Calculated properties

Compound & Symmetry & Case & Method & Remark & Result \\
\hline
the gas-phase protolysis Rh(C2H4)2Cp + CH3C(O)OH → Rh(CH3C(O)O)(C2H4)2 + CpH & - & - & PBE0-D3(BJ)//ωB97X-D3(BJ) & the same calculation in ωB97M-V missed its lab check on activation energies; part of the path wasn't followed, so the barrier may be higher & activation enthalpy at 298 K relative to the separated reactants on the singlet surface 99.6 kJ mol⁻¹ \\
As at the coincidence boundary between Mo (001) and TiN (001) & - & solute coverage 1 atom per 0.79 nm², 8:9 coincidence cell, 45° rotation, TiN strained -0.7% and -0.7% & PBEsol & not checked against measurements; an idealized interface, with no sites tried inside the TiN & segregation energy at the preferred site with respect to the substitutional position in bulk Mo (negative = exothermic) -2.05 eV \\
Ir & Fm-3m & triangular 10-atom Ir islands on the (111) surface, unreconstructed, one layer high on the crystal's own sites, 6×6 cell, one bounded by A steps (square microfacets) and one by B steps (triangular microfacets) & RPBE on rescaled PBEsol geometries & not checked against measurements; includes the corners and the periodic images & island energy difference ΔE (A-type minus B-type steps) 868 meV; energy difference between A-step and B-step islands (EA − E_B) per atomic spacing of perimeter 64.7 meV \\
gaseous Co(iPr-amd)2 & - & name: bis(N,N'-diisopropylacetamidinato)cobalt & PBE0-D3(BJ)//ωB97X-D3(BJ) & not checked against measurements; the double hybrid and the other functionals disagree; the ion is at best metastable & adiabatic electron affinity EA_ad -0.21 eV; negative-ion vertical detachment energy 0.45 eV \\